DFT results

## F1 N2 Ti2 (I4/mmm), (0 0 1) surface plane
r2SCAN results
specific surface energy: 0.95 J m⁻²

## Cd3 Rh2 Ti3 (P4/mmm), (0 0 1) surface plane
r2SCAN results
specific surface energy: 0.84 J m⁻²